Simulation summary

According to LDA on r²SCAN+rVV10 geometries, a ferroelectric Pca2_1 HfO2(001) film sandwiched between Mo(110) electrodes under short-circuit conditions (8 cation planes thick, bcc Mo strained to fit the film, abrupt single-domain model, polarization counted from cubic fluorite, with 1 O added for each outermost cation at its top interface, polarized toward the top interface) (remark: not checked against measurements; an energy is sensitive to the k-mesh; includes any change in the interface's reconstruction) has an energy change from the stoichiometric interface (relative to O2 at 0 K, uncorrected) of -4.53 eV per O added.